{"formula": "amorphous indium-zinc oxide (1:2 In:Zn)", "case": "24 In atoms, defect-free, quenched sample 3", "xc": "HSE06 on r2SCAN geometries", "remark": "such values missed their lab check, which had only other elements; a learned potential made the glass", "mean absolute ¹¹⁵In quadrupolar coupling constant C_Q over all sites [MHz]": 190, "mean abs(C_Q) of ¹¹⁵In (9 sites, In–O CN = 5) [MHz]": 215, "mean abs(C_Q) of ¹¹⁵In (14 sites, In–O CN = 6) [MHz]": 178}
{"formula": "amorphous In-Ga-Zn oxide (In:Ga:Zn = 10:1:1)", "case": "defect-free", "xc": "r2SCAN with semicore states", "remark": "such values missed their lab check, which had only other elements; a learned potential made the glass", "mean absolute ¹¹⁵In quadrupolar coupling constant C_Q averaged over 7 quenched samples [MHz]": 218, "mean absolute ¹¹⁵In quadrupolar coupling constant C_Q (minimum of 7 quenched samples) [MHz]": 208, "¹¹⁵In NMR quadrupolar coupling C_Q (mean absolute value, maximum over 7 melt-quench models) [MHz]": 231, "1σ spread in mean magnitude of C_Q for ¹¹⁵In between 7 independently quenched samples [MHz]": 8}
{"formula": "amorphous In2O3", "case": "defect-free", "xc": "HSE06 on r2SCAN geometries", "remark": "such values missed their lab check, which had only other elements; a learned potential made the glass", "mean absolute ¹¹⁵In quadrupolar coupling constant C_Q averaged over 7 quenched samples [MHz]": 207, "mean absolute ¹¹⁵In quadrupolar coupling constant C_Q (minimum of 7 quenched samples) [MHz]": 200, "¹¹⁵In NMR quadrupolar coupling C_Q (mean absolute value, maximum over 7 melt-quench models) [MHz]": 214, "1σ spread in mean magnitude of C_Q for ¹¹⁵In between 7 independently quenched samples [MHz]": 5}